r²SCAN run on ScZr9Al2 [P4/mmm], (001) surface finished: surface energy σ = 1.54 J/m2
r2SCAN+rVV10 run on Sr3CdO [P4/mmm], (112) surface finished: surface energy σ = 0.65 J/m2
r²SCAN run on (210)-oriented Ca6ThO8 surface [No. 225] finished: surface energy σ = 1.02 J/m2
r2SCAN+rVV10 run on (0001)-oriented SnSb3 surface [No. 160] finished: surface energy σ = 0.35 J/m2